PET-MAD-S 1.6 (machine-learned potential) run on WCuAl4 in #139 finished: lowest optical phonon at the zone centre (negative if imaginary) = 62.80 cm⁻¹